{"compound": "the aqueous oxidation of the Si-Si bond of SiF-Si at a corner of a ten-atom cage cut from silicon and capped with H, as on a (111) face (a cluster model of silicon) by H2O2", "system": "3 further explicit waters, etchant at 1 mol/L, multistep oxidation", "method": "ωB97M-V/SMD//B3LYP-D4", "remark": "this method missed its lab check", "Gibbs free energy barrier at 25 °C (largest rise from the reactants or any preceding minimum) [kJ/mol]": 87.4, "log10 k (Eyring, per bond, k in s⁻¹, 25 °C, 1 M etchant)": -2.5, "log_10 of the per-bond second-order Eyring rate constant (M⁻¹ s⁻¹) at 25 °C in the dilute limit": -2.5}
{"compound": "breakdown of CCHCHCCCH2CH2CO already adsorbed on ruthenium (0001) into CCH2CH2CO* and CCHCHC*", "method": "rev-vdW-DF2", "remark": "not checked against measurements", "reaction energy with each species adsorbed separately [eV]": -0.65}
{"compound": "amorphous-phase InGaZnO4", "system": "O atom (bonded to 3 Ga; 2.55 Å from the defect) at an O vacancy holding one H (charge -1; as H on metal; the missing O was bonded to 1 In, 1 Ga and 1 Zn; nearest metals In at 1.6 Å, Ga at 1.7 Å, Zn at 2.5 Å, Zn at 2.7 Å and Ga at 3.7 Å)", "method": "HSE06 on r2SCAN geometries", "remark": "such values missed their lab check; a learned potential made the glass; metals trap two of the electrons, and in HSE06 such forms are almost never as stable as charge +1", "¹⁷O C_Q [MHz]": 5.90}
{"compound": "gas-phase reaction Al(MeCp)Cl2 → AlHCl2 + cyclo[C(CH2)CHCHCHCH]", "method": "transition-state theory on ωB97M(2)//PBE0-D3(BJ) with Lindemann falloff", "remark": "the same calculation in ωB97M-V missed its lab check on main-group rates; a bond opens before this saddle, over an unknown barrier", "lg(k_upper / s⁻¹) at 300 °C, 100 Pa of N2": -7.0}
{"compound": "gas-phase dissociation ZrCl3(OPh)⁺ → ZrCl3 + OPh⁺", "method": "ωB97M-V//ωB97X-D3(BJ)", "remark": "not checked against measurements", "ΔE of dissociation at 0 K [eV]": 4.29}
{"compound": "the aqueous equilibrium [In(H2O)6]³⁺ + NO3⁻ ⇌ [In(NO3)(H2O)5]²⁺ + H2O", "system": "ligand, in any protonation state: nitrate", "method": "ωB97M-V/SMD//B3LYP-D4 with no outer waters", "remark": "this method missed its lab check; the method's mean absolute error on like measurements is 8.1 log units", "base-10 logarithm of the binding constant K at 25 °C": 2.9, "standard reaction Gibbs energy at 25 °C [kJ/mol]": -16.3}
{"compound": "molybdenum", "system": "Mg–vacancy pair (v_Mo–Mg_Mo), lowest-energy state along the hop path", "method": "GGA-PBEsol", "remark": "a rival form or path lies close; this method missed its lab check", "relaxation volume [Å^3]": -4.5}
{"compound": "a-InGaZnO (In:Ga:Zn = 3:1:1)", "system": "O atom (bonded to 3 In; 3.27 Å from the defect) at an O vacancy holding one H (charge +1; as H on metal; the missing O was bonded to 2 In and 2 Zn; nearest metals Zn at 2.0 Å, In at 2.1 Å, In at 2.4 Å, Zn at 2.6 Å and Zn at 3.1 Å)", "method": "LAK on r2SCAN geometries", "remark": "such values missed their lab check; a learned potential made the glass", "¹⁷O C_Q [MHz]": 5.78}